Computed values

rhombohedral Cd₅STe₄(11-20) in R3m (9.2 Å thick film) was studied in PBE, where its surface energy equals 0.18 J/m².
fcc Rh(111) (6.6 Å thick film) was studied in revPBE (remark: doubtful: it includes the strain energy of another functional's geometry), where its surface energy equals 1.82 J/m².
Within PET-OMat-S (machine-learned potential), rhombohedral Si₂CGe(11-20) in R3m (7.1 Å thick film) is found to have a surface energy of 1.09 J/m².
rock-salt NbC(110) in Fm-3m (11.0 Å thick film) was studied in PET-OMAD-S (machine-learned potential), where its surface energy equals 3.19 J/m². Measurements on NbC (Fm-3m) find a mean surface energy of 2.35 J/m².